Calculated properties

crystal, space group, case, theory, remark, result
Ca4GeP4, P42/nmc, "Ca vacancy, in the growth that favours it most", r2SCAN with HSE06 band edges, further charges may be stable, formation energy with the Fermi level at midgap 2.48 eV
Zn3SeS2, Cc, "(101) surface, ending in Zn3SeS2 over Zn3SeS2, from the bulk band edges", r2SCAN, -, ionization potential 6.17 eV
wolframite-type ScTaO4, "P2/c, #13", "oxygen vacancy, on the 4g position, fractional coordinates 0.28, 0.39, 0.06", HSE06, further charges may be stable, PL band width W(300 K) for hole capture by the +1 state 0.71 eV
AgZnPS4, "Pna2_1, #33", "antisite zinc on the sulfur sublattice, 4a site at x = 0.11, y = 0.75, z = 0.33, growth conditions giving the lowest defect formation energy", r2SCAN with HSE06 band edges, -, formation energy with the Fermi level at midgap 3.25 eV
Ba2Au3, "Cmcm, #63", "(010) surface plane, Ba termination above Au", r2SCAN, -, work function 2.11 eV
Sc3Rh3GeAs2, "P-62m, #189", "(11-21) surface plane, 2 As termination above 2 Sc", r2SCAN, -, work function 4.05 eV
wurtzite GaN, -, "interstitial germanium diffusion, q = +2", HSE06, -, migration barrier within the (0 0 1) plane 0.85 eV
V2O5, Pnma, "F on O's site, site 4c at 0.29 0.25 0.88, in equilibrium with the phases into which the crystal would decompose", r2SCAN+rVV10 with HSE06 band edges, -, formation energy with the Fermi level at midgap -0.25 eV
HfS3, P21/m, "interstitial H, in the growth that favours it most", r2SCAN+rVV10 with HSE06 band edges, -, formation energy with the Fermi level at midgap 1.35 eV
cubic diamond (C), -, complex formed by substitutional arsenic and substitutional nitrogen, HSE06, -, binding energy E_b for Fermi energy at the valence band edge (positive = bound) -0.63 eV; binding energy E_b for Fermi energy at mid-gap (positive = bound) -0.29 eV; binding energy E_b for Fermi energy at the conduction band edge (positive = bound) 1.94 eV; binding energy E_b for neutral pair from neutral constituents (positive = bound) 2.65 eV
BiCuOSe, P4/nmm, "(100) surface, ending in BiCuOSe over BiCuOSe", r2SCAN, -, outward displacement of the outermost Bi atoms relative to the slab centre -0.18 angstrom; outward displacement of the outermost Cu atoms relative to the slab centre -0.49 angstrom; outward displacement of the outermost O atoms relative to the slab centre -0.02 angstrom; outward displacement of the outermost Se atoms relative to the slab centre 0.11 angstrom
Ba7Al4Ge9, "Fmm2, #42", "(131) surface plane, Ge termination above Ge and Ba and, on the other side, Ba termination above Ba and BaAlGe", r2SCAN, -, mean surface energy γ 0.63 J/m^2; tensile surface stress averaged over both faces and all in-plane directions 0.7 N/m
GdBiO4, "P2_1/c, #14", "(210) surface plane, 2 O (out of 3 O) termination above O, O, O, O (out of 3 O) and O", r2SCAN, -, occupied surface-state energy relative to the VBM 0.75 eV; tensile surface stress τ averaged over in-plane directions 0.0 N/m
m-ZrO2, -, complex formed by magnesium replacing zirconium and niobium replacing zirconium, r2SCAN, -, (-1/-2) double acceptor level above the valence band 3.65 eV; (-2/-3) triple acceptor level above the valence band 4.10 eV
double perovskite Ca3TeO6, -, "(010) surface plane, O termination above O and CaO", r2SCAN, -, occupied surface-state energy relative to the VBM 0.85 eV; surface LUMO depth below the bulk conduction band minimum 0.44 eV; tensile surface stress τ averaged over in-plane directions -0.2 N/m
Ir4ZnB3, Pmmm, "(011) surface, ending in Ir over B, Ir and B", r2SCAN, -, work function 4.86 eV